Calculations on the reaction Mo(CO)6 → Mo(CO)5* + CO at a full inhibitor layer of butylphosphonic acid (bound by BuPO3H2 + OH* → PC4H10O3* + H2O; 3.4 per nm²), less one molecule per cell, on a-SiO2 with a surface OH coverage of 4.1 per nm² (surface cell area 1.45 nm²) with optB88-vdW//r2SCAN+rVV10 (remark: not checked against measurements; from a constrained structure, not a true saddle; one patch of a glass that a learned potential made; the slab has a lower form) yield a saddle-point energy relative to the isolated reactants of 1.14 eV, an activation barrier relative to the adsorbed state of 2.40 eV and a transition-state energy difference between the inhibited and uninhibited surfaces (inhibited − uninhibited, each at its best site) of 1.00 eV.